{"compound": "diamond cubic Si", "system": "Ag interstitial, at the global minimum of its migration energy profile", "method": "GGA-PBEsol", "remark": "the same calculation in r2SCAN missed its lab check", "isotropic elastic dipole in charge state +1 with the Fermi level at the VBM (positive for lattice expansion) [eV]": 8.0}